Calculated properties

aluminum nitride, C–Ga defect pair (C_N–Ga_Al), charge 0, spin 1/2, about C1 symmetry, nucleus: N with 4 Al at 1.89 to 1.91 Å, 3.11 Å from the atom with the most spin by hybrid DFT (HSE06) => smallest-magnitude principal value of the ¹⁴N hyperfine tensor 2.74 MHz, ¹⁴N HFC principal value A_ii (second largest in magnitude) 2.76 MHz, largest-magnitude principal value of the ¹⁴N hyperfine tensor 11.0 MHz, part of the ¹⁴N hyperfine constant a_iso due to core-electron spin polarization -2.59 MHz
amorphous indium gallium zinc oxide with an atomic ratio of In:Ga:Zn = 2:3:1, O atom (bonded to 2 In and 1 Ga; to 2 In, 1 Ga and 1 Zn without the defect; 3.06 Å from the defect) at an O vacancy (charge +2; the missing O was bonded to 1 In and 2 Ga; nearest metals Ga at 2.2 Å, In at 2.2 Å, Ga at 2.8 Å, Zn at 3.0 Å and In at 3.1 Å) by HSE06 on r²SCAN geometries (remark: such values missed their lab check; a learned potential made the glass) => nuclear quadrupole coupling constant C_Q of ¹⁷O 4.38 MHz
O absorbed interstitially beneath the N-terminated (10-11) surface of ε-phase TaN, most favorable subsurface site in the 2.15–4.3 Å depth range for the most weakly adsorbed atom at a coverage of 9.5 O atoms per nm² (8 per supercell), the rest left on the surface by RPBE on rescaled rev-vdW-DF2 geometries (remark: the same calculation in rev-vdW-DF2 missed its lab check on pure metals; the layer reconstructs the surface, and other reconstructions may be lower; a whole plane shifted sideways, so it may depend on the slab's size; metastable, as a structure with a displaced host atom lies lower; reference state: metastable, as a structure with a displaced host atom lies lower) => energy relative to adsorbed O 1.94 eV
zirconium trialuminide in I4/mmm, No. 139, freestanding 2 nm (101) film, D023, 41 atomic planes, Al on top and bottom, termination cut 0.49 Å over the next Al layer, 300 K, j ∥ [010] by PBEsol + non-self-consistent spin-orbit coupling on rescaled r²SCAN geometries (remark: not checked against measurements) => ballistic Landauer conductance per width 9.29 G₀/nm, G_ballistic/A 0.361 ×10¹⁵ S/m², ratio of ballistic conductance per cross-sectional area to that of the bulk 0.819, CRTA conductivity divided by the bulk value at identical τ 0.445
V-O bond breaking by OH⁻(aq) in V2O5 modeled as a VO(OH)2-OVO(OH)2 cluster, 1 M etchant, +3 explicit H2O, hydrolytic cleavage by ωB97M-V/C-PCM//B3LYP-D4 (remark: this method missed its lab check; includes the metal's uptake of water; the metal may hold too few waters; forms with a further bridge, which can be much lower, were left out) => Gibbs free energy of the product complex relative to the separated reactants at 25 °C -48.9 kJ mol⁻¹
wurtzite AlN(0001) film sandwiched between two Pt(111) electrodes under short-circuit boundary conditions, 8 cation planes thick, fcc Pt strained to fit the film, abrupt single-domain model, with 1/3 N removed and 1/3 O added for each outermost cation at its top interface, polarized toward the top interface by RPBE on r²SCAN+rVV10 geometries (remark: not checked against measurements; an electrode reconstructed; an electrode reconstructed in the reference capacitor) => top-interface n-type SBH change from its stoichiometric value -0.72 eV
indium antimonide, Ca dopant on an In site (Ca_In) by DD-RSH-CAM (remark: this charge state isn't settled) => nearest-neighbour distance d_NN of Ca (neighbour: Sb), charge +1 3.02 Å, magnitude of the Ca displacement from its lattice site for defect charge +1 1.21 Å
(CH3)2NNH2 adsorbed on Rh(111) with a precoverage of 3.0 PF3 nm⁻², in-plane cell area 1.01 nm² by r²SCAN+rVV10//rev-vdW-DF2 (remark: the same calculation in rev-vdW-DF2 missed its lab check on clean surfaces; the slab's lower magnetic state isn't used) => binding energy to the surface (negative if bound) -2.30 eV, adsorption energy penalty vs. the clean surface (positive = weaker binding) -0.31 eV
Cr adatom on Au(111) by transition-state theory on r²SCAN+rVV10 (remark: this method missed its lab check on barriers; only a scale, as the barrier is under 3 kT) => hop frequency per pathway in the easiest direction at 25 °C 1.8e+11 s⁻¹, hop frequency per pathway in the easiest direction at 100 °C 2.9e+11 s⁻¹, hop frequency per pathway in the easiest direction at 250 °C 5.2e+11 s⁻¹, hop frequency per pathway in the easiest direction at 400 °C 7.2e+11 s⁻¹
a-GaZnO (Ga:Zn = 1:5), Zn atom (bonded to 5 O at 1.93 to 2.27 Å), sample 6, generated by quenching, no defect introduced by LAK on r²SCAN geometries (remark: such values missed their lab check; a learned potential made the glass) => nuclear quadrupole coupling constant C_Q of ⁶⁷Zn -25.4 MHz
MgZn3Se4 in P-43m, interstitial Si, an ordered alloy by DD-RSH-CAM (remark: a lower state may be missing; the guest may have taken a host atom's site; this method missed its lab check) => maximum stable charge state 4 e
layered hexagonal AlN co-doped with 16.7 cat% Zn and 16.7 cat% Hf, held flat, pinned to the wurtzite polymorph's (0001) surface mesh, biaxial in-plane strain of -3%, cation disorder from a single Al32Zn8Hf8N48 SQS by r²SCAN+rVV10 => average Bader charge per Al atom 2.50 e, average Bader charge per Zn atom 1.05 e, average Bader charge per Hf atom 2.33 e, average Bader charge per N atom -2.23 e
aqueous conversion of [MoO3(HPO4)]²⁻ (tetrahedral, singlet, ligand bound by 1 phosphoryl O, protonated at phosphoryl O) to [MoO2(PO4)(OH)(H2O)]²⁻ (octahedral, singlet, ligand bound by 2 phosphoryl O), balanced by liquid water; ligand, in any protonation state: phosphate by ωB97M-V/SMD//B3LYP-D4 with no outer waters (remark: not checked against measurements) => ΔG°(25 °C) 14.4 kJ mol⁻¹
theta-alumina, Ga–Si defect pair (Ga_Al–Si_Al), charge 0, spin 1/2, on the Al site with 4 O at a mean 1.77 Å and the Al site with 4 O at a mean 1.77 Å, about C1 symmetry, nucleus: O with 1 Si at 1.72 Å and 3 Al at 1.99 to 2.13 Å, 1.72 Å from the atom with the most spin by hybrid DFT (HSE06) (remark: this charge is never the stable one) => l = 1 component of the spin population in the atom's PAW sphere 0.031 electrons
wet-chemical Ge-Si bond oxidation in SiGe (GeH2(OH)-SiH3 cluster) by aqueous H2O2 containing NH3, nonconcerted oxidation, 3 additional explicit H₂O, 1 M preformed etchant complex by ωB97M-V/C-PCM//B3LYP-D4 (remark: this method missed its lab check; the change with temperature is unreliable; ωB97M-V's barriers for Ge and SiGe are far above those from measured etch rates) => log10 of the per-bond transition state theory rate in s⁻¹ at 80 °C with 1 M preformed etchant complex 1.8
Si-N bond breaking in silicon nitride (modeled by the cluster Si(NHSiH3)2(OH)-NHSiH3) by an aqueous F⁻/NH4⁺ etchant, 3 additional explicit water molecules, 1 M preassociated etchant, alternative associative pathway, not the lowest path found by ωB97M-V/C-PCM//B3LYP-D4 (remark: this method missed its lab check; ωB97M-V's Si-N barriers are far below those from measured etch rates) => Δ‡G at 25 °C (greatest increase from the reactants or any preceding local minimum) 51.1 kJ mol⁻¹